Computed values

Calculations on a Ge substitutional on As in InAs (1 in 16) with rSCAN (remark: doubtful: it includes the strain energy of another functional's geometry) yield a substitution energy of 1.40 eV.
Calculations on a P substitutional on O (site 1 of 2) in SnSiO4 (C2221) (1 in 16) with SevenNet-l3i5+D3(BJ) (machine-learned potential) yield a substitution energy of 4.41 eV.
Calculations on Pd at a substitutional site in Cu (1 in 27) with PET-MAD-S 1.6 (machine-learned potential) yield a substitution energy of -0.35 eV.
Calculations on a Sb substitutional on Sn (next to 5 S and 1 Se) in Sn2S3Se (Ima2) (1 in 8) with LAK (remark: doubtful: it includes the strain energy of another functional's geometry) yield a substitution energy of 1.21 eV.
Calculations on Bi substituting for Te (site 1 of 3) in Pt4Se5Te3 (P3m1) (1 in 9) with optB88-vdW (remark: doubtful: it includes the strain energy of another functional's geometry) yield a substitution energy of 0.14 eV.
Calculations on a Bi substitutional on Te in Mo2S3Te (P3m1) (1 in 4) with PET-OMat-S+D3(BJ) (machine-learned potential) yield a substitution energy of 0.81 eV.
With SCAN, we obtain for In substituting for Cu in CuZnSe2 (R3m) (1 in 7) (remark: doubtful: it includes the strain energy of another functional's geometry) a substitution energy of -1.73 eV.
With PET-OMat-S+D3(BJ) (machine-learned potential), we obtain for Cl substituting for S in In4Se3S (P3m1) (1 in 4) a substitution energy of -0.01 eV.
Calculations on a W substitutional on Ti in Ta2TiMoC2 (P3m1) (1 in 4) with WC (remark: doubtful: it includes the strain energy of another functional's geometry) yield a substitution energy of 0.45 eV.
With PBE, we obtain for an Al substitutional on Si (site 5 of 5) in Ge3Si5 (Pm) (1 in 20) a substitution energy of 0.57 eV.
With PBE+D3(BJ), we obtain for Pb substituting for Bi (site 3 of 4) in Bi4I3Br (Cm) (1 in 12) (remark: doubtful) a substitution energy of 0.01 eV.
With PBEsol, we obtain for Ta substituting for Zr (site 2 of 2) in HfZrH4 (Imma) (1 in 4) a substitution energy of 1.60 eV.